When hexafluoroacetylacetone (enol) adsorbed on Si(111), with one Cl on each top Si atom (coverage 0.87 per nm², intact) is calculated with r2SCAN+rVV10, the adsorption-induced deformation energy of the surface is 0.00 eV, the adsorbate preparation energy is 0.01 eV, the interaction energy of the deformed adsorbate and surface is -0.43 eV and the E_ads,nl (nonlocal dispersion part of the adsorption energy) is -0.32 eV.
We ran r2SCAN+rVV10 on W(NtBu)2(NMe2)2 adsorbed on chlorinated rutile TiO2(110), with 2.6 terminal Cl and 2.6 bridging Cl per nm² (coverage 0.44 per nm², intact) (remark: the gap nearly closes, so it's sensitive to the cell and method) and found that its adsorption-induced deformation energy of the surface is 0.10 eV, its adsorbate preparation energy is 0.04 eV, its interaction energy of the deformed adsorbate and surface is -1.42 eV and its E_ads,nl (nonlocal dispersion part of the adsorption energy) is -0.79 eV.
We ran r2SCAN+rVV10 on InMe3 adsorbed on GaN(10-10), with one F on each top Ga and one H on each top N (coverage 1.01 per nm², intact) (remark: at best metastable, as a reacted form is lower in r2SCAN+rVV10) and found that its adsorption-induced deformation energy of the surface is 0.05 eV, its adsorbate preparation energy is 0.06 eV, its interaction energy of the deformed adsorbate and surface is -1.04 eV and its E_ads,nl (nonlocal dispersion part of the adsorption energy) is -0.38 eV.
We ran r2SCAN+rVV10 on hydroxylated monoclinic HfO2(001) (7.6 bridging OH per nm²) with adsorbed NF3 (coverage 0.95 per nm², intact) (remark: at best metastable, as a reacted form is lower in r2SCAN+rVV10) and found that its adsorption-induced deformation energy of the surface is 0.03 eV, its adsorbate preparation energy is 0.01 eV, its interaction energy of the deformed adsorbate and surface is -0.45 eV, its E_ads,nl (nonlocal dispersion part of the adsorption energy) is -0.23 eV, its change in zero-point vibrational energy on adsorption is 0.04 eV and its highest-frequency harmonic mode of the adsorbate is 1061 cm-1.
We ran r2SCAN+rVV10 on WF6 adsorbate on β-phase Si3N4(0001) with 6.0 Cl and 6.0 NH per nm² (coverage 0.67 per nm², intact) (remark: at best metastable, as a reacted form is lower in r2SCAN+rVV10) and found that its adsorption-induced deformation energy of the surface is 0.00 eV, its adsorbate preparation energy is 0.00 eV, its interaction energy of the deformed adsorbate and surface is -0.24 eV and its E_ads,nl (nonlocal dispersion part of the adsorption energy) is -0.19 eV.
We ran r2SCAN+rVV10 on OH adsorbed on AlN(10-10), with one OH on each top Al and one H on each top N (coverage 1.08 per nm², intact) (remark: the surface is metastable, as it has a lower form; at best metastable, as a reacted form is lower in r2SCAN+rVV10; a bond of the surface opens) and found that its adsorption-induced deformation energy of the surface is 4.14 eV, its adsorbate preparation energy is 0.01 eV, its interaction energy of the deformed adsorbate and surface is -4.83 eV, its E_ads,nl (nonlocal dispersion part of the adsorption energy) is -0.12 eV, its change in zero-point vibrational energy on adsorption is 0.15 eV and its highest-frequency harmonic mode of the adsorbate is 3875 cm-1.
We ran r2SCAN+rVV10 on HBr adsorbed on Ge(110), with one H on each top Ge atom (coverage 0.74 per nm², intact) and found that its adsorption-induced deformation energy of the surface is 0.01 eV, its adsorbate preparation energy is 0.00 eV, its interaction energy of the deformed adsorbate and surface is -0.17 eV, its E_ads,nl (nonlocal dispersion part of the adsorption energy) is -0.09 eV, its change in zero-point vibrational energy on adsorption is 0.02 eV and its highest-frequency harmonic mode of the adsorbate is 2433 cm-1.
When Mo(CO)6 adsorbed on θ-TaN(0001) terminated by a complete layer of NH at the sites of the next N (coverage 1.12 per nm², intact) is calculated with r2SCAN+rVV10 (remark: an idealized termination), the adsorption-induced deformation energy of the surface is 0.00 eV, the adsorbate preparation energy is 0.02 eV, the interaction energy of the deformed adsorbate and surface is -0.46 eV and the E_ads,nl (nonlocal dispersion part of the adsorption energy) is -0.40 eV.